First-principles data

| compound | symmetry | functional | remark | result |
|---|---|---|---|---|
| AgInSe2 (103)/Si (100) junction, lattice match 2 | - | r²SCAN+rVV10 | - | d_min (film–substrate) 2.31 Å; interface dipole barrier 0.604 eV |
| ZrGe2 (010)/CaWO4 (001) junction | - | r²SCAN+rVV10 | - | d_min (film–substrate) 2.07 Å; interface dipole barrier 0.532 eV |
| ZnO–MgxZn1−xO (x = 0.0625) heterointerface on ZnO(10−10) | - | HSE06 with spin–orbit coupling | this method failed a lab check: barrier for holes | valence band discontinuity ΔEv (positive if higher in ZnO) 0.0517 eV |
| anti-Ruddlesden–Popper Ca4As2O | - | HSE06 | - | calculated direct band gap 2.20 eV; calculated Eg^SOC 1.86 eV |
| amorphous SiO2/HfO2 with an oxide layer of 75% Sc and 25% Ba | - | r2SCAN | a learned potential made the glass | ΔVt -0.555 V; thickness gain 2.38 Å; energy per cation relative to the crystalline oxide -0.338 eV |
| AlGaO3/GaN interface | - | r2SCAN | a learned potential made the glass | dielectric layer mass density 3.89 g/cc; ε_inf (insulator) 2.94 |
| CaZn2(011) surface | #74 | r2SCAN | - | work function φ 2.76 eV |
| AgGaS2 (101)/Ge3N4 (10-10) junction | - | r²SCAN+rVV10 | - | work of separation 1.42 J m-2; d_min (film–substrate) 1.85 Å; interface dipole barrier 0.261 eV |
| Pt (111)/ThSe2 (001) interface, lattice match 2 | - | r²SCAN+rVV10 with HSE06 band edges | this method failed a lab check: a barrier's change between two metals on one substrate | Ec − EF at the interface 0.492 eV; EF − Ev at the interface 0.559 eV |
| NdTe (100)/AlAs (100) junction | - | r²SCAN+rVV10 | this method failed a lab check: work of separation | work of separation 1.07 J m-2 |
| Pt (100)/FeSi (100) interface | - | r²SCAN+rVV10 with HSE06 band edges | this method failed a lab check: a barrier's change between two metals on one substrate | Ec − EF at the interface 0.792 eV; EF − Ev at the interface 0.664 eV |
| Sb2Te (0001)/In6S7 (100) junction | - | r²SCAN+rVV10 | this method failed a lab check: work of separation | work of separation 0.266 J m-2 |